First-principles data

With r2SCAN+rVV10, we obtain for a free-standing (10-11) film of 3 cation layers cut from hexagonal (P-3m1) La2O3 (hkl relative to a 3.9 Å × 3.9 Å × 6.1 Å cell, unpassivated) (remark: not checked against measurements; the film left that phase as it relaxed, and what it became depends on the search) a half the slab's total excess 2D stress along the 3.93 Å lattice vector (tensile positive) of -2.27 N/m, a surface excess stress per side of the slab, at right angles to the 3.93 Å cell axis (negative if compressive) of 1.25 N/m and a magnitude of the excess shear stress per face along the 3.93 Å cell edge of 0.01 N/m.